Crystal	Case	Functional	Remark	pre-modification mean ICOHP of the Ir-Ir back bonds that survive, at surface Ir that becomes bonded to 1 added F [eV]	Final-state average ICOHP of the unbroken back bonds to Ir of surface Ir atoms having 1 added F neighbors [eV]
initially bare Ir(111), after adsorbing 15.7 F per nm²	0.76 nm² cell	r²SCAN+rVV10	from a provisional projection	-1.53	-1.46